Simulation summary

TiCr3N4 (Pm-3m)
functional: HSEsol
remark: not the ground state
calculated band gap: 0.00 eV

rhombohedral CsPbF<sub>3</sub> (R3c, rhombohedral)
functional: GGA-PBE
calculated band gap: 3.35 eV

Ga2AlAs2Sb (Imm2)
functional: PBE0@PBE
calculated band gap: 1.73 eV

Li2MnTa3O8 (R3m), +3% uniaxial strain along [0001]
functional: PW91
calculated band gap: 0.00 eV

rhombohedral CaAl<sub>2</sub>HfO<sub>6</sub> (R32, rhombohedral), at 2.5 GPa
functional: HSE06@PBE
calculated band gap: 5.87 eV

orthorhombic Pb<sub>2</sub>ZrTiS<sub>6</sub> (Amm2, orthorhombic)
functional: HSE
calculated band gap: 1.30 eV

tetragonal Hf<sub>3</sub>Nb<sub>2</sub>O<sub>10</sub> (I4/mmm, tetragonal), +2.4% biaxial strain in the (001) plane
functional: LDA
calculated band gap: 0.00 eV

monoclinic HfCl<sub>4</sub> (P2/c, monoclinic), +6.75% shear strain between [010] and [001]
functional: HSE06@PBE
calculated band gap: 5.34 eV